DFT results

- 4H-silicon carbide (P6_3mc, No. 186), Rh replacing Si, 4H, hex. Si site, net charge +1, 1E+20 defects/cc, excl. free-carrier scattering: r2SCAN + T-matrix and Boltzmann transport (remark: this method missed its lab check on dopants that give free carriers; the defect's scattering is probably a little low) in-plane (⊥ c) lattice thermal conductivity at 300 K 180 W/m·K, lattice contribution to the thermal conductivity in the c direction at 300 K 157 W/m·K